DFT results

| crystal | symmetry | case | method | result |
|---|---|---|---|---|
| GeSnO$_3$ | Pm-3m | - | SevenNet-l3i5 (machine-learned potential) | bulk elastic modulus 173 GPa |
| FeNiSn2 | P6/mmm | at 12 GPa | DFT-r2SCAN | electronic DOS in a window of about ±0.4 eV centered on the Fermi energy 0.491 states/eV per atom; spin polarization near E$_F$ -4.64 %; largest atomic spin magnetic moment 2.164 μB |
| K$_2$Ca$_2$AsBi | P4mm | - | DFT-PBEsol | second-order elastic constant C$_{33}$ 33.39 GPa; second-order elastic constant C$_{44}$ 6.44 GPa; Poisson's ratio (Voigt–Reuss–Hill average) 0.285; aggregate compressional wave velocity V$_P$ 3.158 km s⁻¹; shear sound speed (polycrystalline) 1.731 km s⁻¹; θ$_D$ from the mean sound velocity 173.9 K |
| α-germanium(II) sulfide | - | +1% uniaxial strain along [010] | rev-vdW-DF2 | E$_{strained}$ − E$_{unstrained}$ 0.214 meV atom⁻¹; axial stress under uniaxial loading (tensile positive) 0.543 GPa |